Simulation summary

gas-phase dissociation MoCl2(NMe2) → MoCl2 + NMe2; PBE0-D3(BJ)//ωB97X-D3(BJ) (remark: not checked against measurements); 0 K bond dissociation energy 3.32 eV
freestanding (111)-oriented film of cubic HfO2 (P-43m, 8 cation layers thick), bare surfaces, constrained to its original symmetry; r²SCAN+rVV10 (remark: not checked against measurements; keeps its phase only while its symmetry is held); average cation Bader charge in cation layer 1 (counted from the surface with the higher vacuum level) 2.67 e; average cation Bader charge in cation layer 2 (counted from the surface with the higher vacuum level) 2.69 e; average cation Bader charge in cation layer 3 (counted from the surface with the higher vacuum level) 2.69 e; average cation Bader charge in cation layer 4 (counted from the surface with the higher vacuum level) 2.69 e; average cation Bader charge in cation layer 5 (counted from the surface with the higher vacuum level) 2.69 e; average cation Bader charge in cation layer 6 (counted from the surface with the higher vacuum level) 2.69 e
low-density amorphous InGaZnO4 (4.75 g/cm³), O atom (bonded to 3 In and 1 Zn at 1.97 to 2.37 Å), defect-free quenched configuration #6; HSE06 on r²SCAN geometries (remark: such values missed their lab check; a learned potential made the glass); NQCC C_Q for ¹⁷O 3.01 MHz
amorphous SiO2 with 4.1 OH/nm², band of the antisymmetric Si-O stretch of O bonded to two Si (the lower in wavenumber of 2 such; one mode per cell) at the reacting site after the step O-H* + O-SiCl3* → (O)2SiCl2* + HCl (earlier: SiCl4 binds at O-H and loses Cl as HCl), cell area 1.5 nm²; r²SCAN+rVV10 (remark: not checked against measurements; one small patch, and a learned potential made the glass; the product may have lower forms); IR intensity per cell with the field normal to the surface 130 km/mol
isolated Ru adatom on W(110) with 25% Ag in the top layer; PBEsol (remark: not checked against measurements; the added element's arrangement is assumed); minimum activation energy for surface diffusion by hopping 2.123 eV; activation energy for adatom exchange with a surface atom 1.625 eV
clean Mo(110), C atom (in CO; bonded to O, and to 3 Mo of the surface; one of 2 alike) of the adsorbed product of the step W(CO)5* → W(CO)4* + CO* (earlier: W(CO)6 dissociates at its bond to CO), adsorbed at a surface density of 0.89 × 10¹⁴ per cm²; r²SCAN ΔSCF on r²SCAN+rVV10 geometries (remark: its lab check passed, but had no case like this; the product may have lower forms); C 1s binding energy (referenced to the Fermi level, calibrated to one measured line) 284.71 eV
amorphous In-Ga-Zn oxide (In:Ga:Zn = 3:2:1), O atom (neighbours Ga at 1.81 Å (which has 4 O), In at 2.14 Å (6 O), In at 2.16 Å (4 O); 2.74 Å from the defect) at an O vacancy holding two H (charge 0; as two H on metals; the missing O was bonded to 2 In, 1 Ga and 1 Zn; nearest metals Zn at 1.9 Å, Ga at 2.1 Å, In at 2.5 Å, In at 3.1 Å and In at 3.6 Å); LAK ΔSCF on r²SCAN geometries (remark: not checked against measurements; a learned potential made the glass); ΔEB(O 1s) with respect to the pristine-film O average -0.49 eV
bilayer of a-Al2O3 on top of a-InGaZn4O7, O atom (bonded to 2 Al at 1.81 to 1.92 Å and 2 Zn at 1.99 to 2.08 Å; 3.0 Å from the defect's centre; 0.2 Å into the amorphous Al2O3 from the interface) at C on O's site with added H (charge -1; 1.6 Å into the amorphous InGaZn4O7 from the interface) in a stack; HSE06 (remark: one small model of the interface; a lower structure may be missing); ground-state intrinsic atomic orbital charge q_IAO of O -1.06 e
MgCl2 (10-14), reaction Mg(N2H4)* + 2 Cl* → Mg vacancy + MgCl2(N2H4)(g) at a top Mg atom (originally bonded to 5 Cl), 1.56 nm² surface cell; rev-vdW-DF2//r²SCAN+rVV10 (remark: not checked against measurements); E_des of the etch product 2.88 eV
splitting of chemisorbed WOF2 into adsorbed WF2 and an oxygen adatom on Si-terminated WSi2(112) with the tetragonal structure; RPBE//rev-vdW-DF2; activation energy from the adsorbed reactant 0.77 eV; transition-state energy referenced to the vapor-phase reactant -1.61 eV
hcp Ru (11-25)[1-100] symmetric tilt grain boundary; RPBE (remark: not checked against measurements); interfacial work of separation 3.96 J m-2
H-terminated Ge(110) except at the reaction site, reaction P(SiH3)3(g) → P(SiH3)2* + SiH3* (dissociative adsorption) at two bonded surface atoms (bare Ge and bare Ge), 1.36 nm² surface cell; rev-vdW-DF2//r²SCAN+rVV10 (remark: not checked against measurements); binding energy before reaction (negative if bound) -0.83 eV; reaction energy with the separated reactants as the zero of energy, to the product -1.22 eV
NCCN(ads) → 2 CN(ads) on Ir(111); RPBE//rev-vdW-DF2 (remark: not checked against measurements); ΔE_rxn (species adsorbed separately) -0.33 eV
amorphous Al2O3 with 7.2 OH per nm², reaction [C6H5S]* + Mo(CO)6 → [C6H5S]Mo(CO)5* + CO at a full inhibitor layer of benzenethiol (bound by PhSH + OH* → C6H5S* + H2O; 2.7 per nm²), less one molecule per cell,, 1.11 nm² cell, gas at 10 Pa; transition-state theory on HSE06-D3(BJ)//r²SCAN+rVV10 (remark: not checked against measurements; one patch of a glass that a learned potential made; the slab has a lower form; with estimated vibrations); log10 of the net turnover frequency in s⁻¹ at 150 °C, neglecting competing reactions -4.9; log10 of the net turnover frequency in s⁻¹ at 250 °C, neglecting competing reactions -4.1; log10 of the net turnover frequency in s⁻¹ at 350 °C, neglecting competing reactions -3.5
O adatom on free-standing monolayer SnO; r²SCAN+rVV10 (remark: one charge is never the lowest in HSE06 (negative U); such values missed their lab check); (+2/+1) CTL above the VBM 0.09 eV; (+2/+1) CTL below the CBM 3.33 eV; vacuum-referenced (+2/+1) charge transition level -5.76 eV; (+1/0) CTL above the VBM 0.24 eV; (+1/0) CTL below the CBM 3.17 eV; vacuum-referenced (+1/0) charge transition level -5.61 eV
an O vacancy near the interface of orthorhombic Hf0.5Zr0.5O2(100) on amorphous SiO2, 5.7 Å into the orthorhombic Hf0.5Zr0.5O2 from interface 2, at a site bonded to 2 Hf + 1 Zr; TASK (remark: one site in one model; a nearby site is lower; a lower state of another sort isn't counted; the same calculation in HSE06 missed its lab check); Hubbard U of the defect level, U_eff, with q = 0 as the middle charge state 1.04 eV
oxidation of the Ge-Si bond in the SiGe cluster model GeH(GeH3)(SiH3)-SiH3 by aqueous peracetic acid, extra explicit H2O: 3, etchant: 1 mol/L, mechanism: one-step oxidation; ωB97M-V/C-PCM//B3LYP-D4 (remark: this method missed its lab check); reactant-complex free energy at 25 °C, referenced to the free reactants 37.1 kJ mol⁻¹; Gibbs energy of the transition state relative to the separated reactants (Ge-O forms, Si-O forms, Ge-Si breaks, O-O breaks and H transfer, 25 °C) 130.6 kJ/mol; Gibbs free energy of the product complex relative to the separated reactants at 25 °C -382.9 kJ mol⁻¹
the first transition state in the aqueous cleavage of the Si-O bond of Si(OH)3-OAl(OH)3⁻ (a cluster model of a silicate of Al) by F⁻, 3 further explicit waters, etchant at 1 mol/L, associative path; at this point: Si-F forms; ωB97M-V/SMD//B3LYP-D4 (remark: continuum solvation is poor at so high a charge); Wiberg bond index of the Si–O bond to the leaving group 0.77; IAO partial charge of the central Si 1.89 e; IAO charge on the leaving O -1.07 e; WBI(Si–F, forming) 0.28
H_i near the m-HfO2(001)/a-SiO2 interface, distance to interface 1 = 1.5 Å, in a-SiO2, CN(O) = 1 at q = +1, CN(Si) = 1 at q = -1; TASK (remark: one site in one model; the same calculation in HSE06 missed its lab check); trap level Et(+1/-1) above EV of monoclinic HfO2 3.51 eV
In-Ga-Zn oxide (amorphous, 1:1:2 metal atomic ratio), O atom (bonded to 1 In, 1 Ga and 1 Zn; 2.80 Å from the defect) at an O vacancy holding one H (charge +1; as H on metal; the missing O was bonded to 2 In and 2 Zn; nearest metals Zn at 1.9 Å, In at 2.1 Å, In at 2.5 Å, Zn at 3.0 Å and Ga at 3.4 Å); r2SCAN (remark: not checked against measurements; a learned potential made the glass; without the cell's charged background, about 0.2 eV higher per unit of positive charge; with the core hole its sign may differ); initial-state chemical shift of the O 1s binding energy from its mean in the defect-free film 0.68 eV; O 1s BE shift (initial state only, same atom, defective minus pristine) 0.31 eV
gaseous PFBr2, name: dibromofluorophosphine; B2GP-PLYP-D3(BJ)//ωB97X-D3(BJ); ionisation energy (vertical) 10.22 eV
gaseous SiFBr3, name: tribromofluorosilane; B2GP-PLYP-D3(BJ)//ωB97X-D3(BJ) (remark: not checked against measurements); adiabatic EA 1.03 eV; anion vertical electron detachment energy (VEDE) 2.80 eV
bare TiN(100), reaction RuO4 → RuO3* + O* at a full inhibitor layer of pivalic acid (bound by tBuCOOH → C5H9O2* + ½ H2; 3.9 per nm²), 1.78 nm² cell, gas at 10 Pa; transition-state theory on r²SCAN+rVV10 (remark: not checked against measurements; each molecule is taken to wait as the bound ion; from a constrained structure, not a true saddle; its electronic state is in doubt; the adsorbed precursor is ionized, so this holds only at about one per cell; the reference layer relaxed to a lower form; the top may be a constrained point on the way into the layer; with estimated vibrations); log10 of the net turnover frequency in s⁻¹ at 150 °C, neglecting competing reactions -3.1; log10 of the net turnover frequency in s⁻¹ at 250 °C, neglecting competing reactions -1.9; log10 of the net turnover frequency in s⁻¹ at 350 °C, neglecting competing reactions -1.4
ZnCl2(s) [Pna21], etch reaction ZnCl2(s) + NMe3(g) → ZnCl2(NMe3)(g); r²SCAN+rVV10; overall reaction energy, normalized per atom removed 0.45 eV